Compound	Space group	System	Theory	Unit-cell edge length a [Å]	Unit cell dimension c [Å]	Mean dopant-site bond length (CN = 4) [Å]	ΔV/V (per-atom volumes) [%]
Al5BN3As3	P3m1	Si substituting for As (site 3 of 3), 1 in 12	r2SCAN	3.399	17.46	2.333	-0.625
Cd7S2Te5	R3m	mercury substitutional on cadmium (Hg_Cd) (site 6 of 7), 1 out of 21	r2SCAN	4.500	77.30	2.753	0.076